Calculated properties

ScBiSb2Te6 (#8), free-standing 2D crystal, 1L nanosheet
functional: HSE06
remark: doubtful
ionization potential (IP): 5.81 eV

Rb2CaH4, thin film exposing the (001) face, roughly 15 Å in thickness, outermost H sites occupied by F
functional: rev-vdW-DF2
ionization potential (IP): 3.76 eV

SnGe3 (11-20) surface (#156), film thickness: 4.2 Å, termination: H
functional: PBEsol
ionization potential (IP): 5.34 eV

Fe2TeO6 (P42/mnm), (001) surface, 17.9 Å film
functional: PBE
remark: not the ground state
ionization potential (IP): 5.51 eV

CdHgTe2 (11-20) surface (#156), 4.5 Å thick layer
functional: LDA
ionization potential (IP): 5.51 eV

ZnSnO3 (0 0 1) surface (#12), 6.0 Å thick layer
functional: HSE06@PBE
ionization potential (IP): 8.91 eV

Ge5SiP6, free-standing 2D crystal
functional: SCAN
ionization potential (IP): 5.89 eV

GaSb, thin film exposing the (110) face, thickness: approx. 9 Å
functional: LDA
ionization potential (IP): 4.77 eV

In2GaAl2P5 (R3m), (11-20) surface, 6.0 Å film
functional: PBE
ionization potential (IP): 5.48 eV

Ga2AlSb3 (11-20) surface (#156), 4.4 Å thick layer
functional: PBE
ionization potential (IP): 4.92 eV

ScAlN2 (Pmmn), (010) surface, 10.9 Å film
functional: HSE06
ionization potential (IP): 4.63 eV

zincblende BP (1 1 0) surface (#216), 6.4 Å thick layer
functional: PBE
ionization potential (IP): 5.77 eV